Calculated properties

Compound & Theory & Remark & Result \\
\hline
glassy Si42O5.8N52.2 & r²SCAN+rVV10 & a learned potential made the glass & harmonic lattice specific heat CV at 500 K 0.955 kJ/(kg K); harmonic lattice specific heat CV at 600 K 1.03 kJ/(kg K) \\
glassy germanium-selenium-sulfur (11 at.% Ge, 81 at.% Se and 8 at.% S) & r²SCAN+rVV10 & a learned potential made the glass & harmonic lattice specific heat CV at 100 K 0.230 kJ/(kg K); harmonic lattice specific heat CV at 150 K 0.273 kJ/(kg K); harmonic lattice specific heat CV at 200 K 0.296 kJ/(kg K); harmonic lattice specific heat CV at 250 K 0.308 kJ/(kg K); harmonic lattice specific heat CV at 300 K 0.316 kJ/(kg K); harmonic lattice specific heat CV at 400 K 0.324 kJ/(kg K) \\
glassy Si14.8Sr14.8Al10.4O60 & r²SCAN+rVV10 & a learned potential made the glass & harmonic lattice specific heat CV at 500 K 0.709 kJ/(kg K); harmonic lattice specific heat CV at 600 K 0.743 kJ/(kg K) \\
glassy germanium-arsenic-antimony-selenium (23 at.% Ge, 18 at.% As, 18 at.% Sb and 41 at.% Se) & r²SCAN+rVV10 & a learned potential made the glass & harmonic lattice specific heat CV at 500 K 0.290 kJ/(kg K); harmonic lattice specific heat CV at 600 K 0.292 kJ/(kg K) \\
glassy Ta22.7Si6.8O70.5 & r²SCAN+rVV10 & a learned potential made the glass & harmonic lattice specific heat CV at 100 K 0.138 kJ/(kg K); harmonic lattice specific heat CV at 150 K 0.203 kJ/(kg K); harmonic lattice specific heat CV at 200 K 0.254 kJ/(kg K); harmonic lattice specific heat CV at 250 K 0.293 kJ/(kg K); harmonic lattice specific heat CV at 300 K 0.324 kJ/(kg K); harmonic lattice specific heat CV at 400 K 0.367 kJ/(kg K) \\
glassy Al10.6Hf10.2Y8Zr7.7O63.6 & r²SCAN+rVV10 & a learned potential made the glass & harmonic lattice specific heat CV at 100 K 0.155 kJ/(kg K); harmonic lattice specific heat CV at 150 K 0.243 kJ/(kg K); harmonic lattice specific heat CV at 200 K 0.313 kJ/(kg K); harmonic lattice specific heat CV at 250 K 0.366 kJ/(kg K); harmonic lattice specific heat CV at 300 K 0.406 kJ/(kg K); harmonic lattice specific heat CV at 400 K 0.457 kJ/(kg K) \\
amorphous Hf60Al19Zr16Ti5 oxide & r²SCAN+rVV10 & a learned potential made the glass & harmonic lattice specific heat CV at 500 K 0.400 kJ/(kg K); harmonic lattice specific heat CV at 600 K 0.415 kJ/(kg K) \\
glassy Al35.3Sc6.2O50.9N7.6 & r²SCAN+rVV10 & a learned potential made the glass & harmonic lattice specific heat CV at 500 K 0.972 kJ/(kg K); harmonic lattice specific heat CV at 600 K 1.02 kJ/(kg K) \\